Simulation summary

Formula, Space group, System, Functional, Remark, Result, experimental value
Ge3N4, I-43d, -, r2SCAN meta-GGA, doubtful: it includes the strain energy of another functional's geometry, formation energy -0.11 eV per atom, Ge3N4 (phase not stated): formation enthalpy -15.7 kcal/mol (298 K)
LiAgClBr, P3m1, "+3% (101̄0) biaxial strain, out-of-plane dimension fixed", DFT (PBE), -, "energy relative to the unstrained cell 6.110 meV/atom; mean in-plane stress, positive in tension 1.376 GPa", -
alpha-quartz silicon(IV) oxide, P3₂21, uniaxial strain ε = -3.6% along [0001], SevenNet-l3i5+D3(BJ) (machine-learned potential), -, "energy relative to the unstrained cell 5.290 meV/atom; uniaxial stress, positive in tension -3.736 GPa", -
GeSi₂O₆, C222, -, PW91, -, mean electron effective mass 0.54 electron masses, -
Al₂NiTi, Pmc2₁, -, DFT (PBE), -, volume 14.5 Å³ per atom, -
W₂Nb₂CN, P4mm, -, r2SCAN+rVV10, -, volume 12.8 Å³ per atom, -
CsCl-type rubidium iodide, Pm3̄m, -, MS2, -, bulk modulus 13 GPa, "bulk modulus 10.1 GPa (CsCl structure, high-pressure phase, equation-of-state fit extrapolated to zero pressure, high-pressure X-ray diffraction)"
HgPbSSe, R3m, -, DFT (PBE), -, lowest optical phonon at the zone centre (negative if imaginary) 10.87 cm⁻¹, -
MoVTa₂C₂, P3m1, -, r2SCAN meta-GGA, -, volume 12.8 Å³ per atom, -
YScAlN3, P3m1, -, WC, doubtful: the gap is so narrow that the bands may be inverted, mean electron effective mass 0.26 electron masses, -
Ti₂YCsO₆, P4/mmm, pressure: 7.5 GPa, DFT (PBE), -, change in volume -4.031 %, -
ZrHf₂S₂Se₄, -, "2D slab, -1% in-plane biaxial strain", DFT (PBE), -, mean distance to the nearest neighbour 2.605 Å; height between the outermost atoms 3.277 Å; shortest distance from Hf to its first shell of neighbours 2.534 Å; longest distance from Hf to its first shell of neighbours 2.696 Å, -